DFT results

Compound & System & Theory & Remark & Initial-state chemical shift of the O 1s binding energy from its mean in the defect-free film [eV] & Defect-induced initial-state shift in the O 1s binding energy of the same atom [eV] \\
\hline
a-InGaZnO$_4$ & O atom (bonded to 2 In and 1 Ga; to 2 In and 1 Zn without the defect; 2.69 Å from the defect) at interstitial H (charge -1; as a hydroxyl; nearest metals Ga at 2.3 Å, In at 2.4 Å, Ga at 2.4 Å, Ga at 2.6 Å and In at 3.0 Å) & DFT (r2SCAN) & not checked against measurements; a learned potential made the glass; metals trap two of the electrons, and in HSE06 such forms are almost never as stable as charge +1; includes a lasting rearrangement of the glass; without the cell's charged background, about 0.2 eV higher per unit of positive charge; with the core hole its sign may differ & -0.04 & 0.37 \\